DFT results

With PBEsol, we obtain for K2PbSnO3 (space group C2, no. 5) ((001) in-plane biaxial strain of +2%) a volume of 21.5 Å³ per atom.
With PBEsol, we obtain for La2ScAlO6 (space group P4/mmm, no. 123) (at 7.5 gigapascals) a volume of 11.5 Å³ per atom.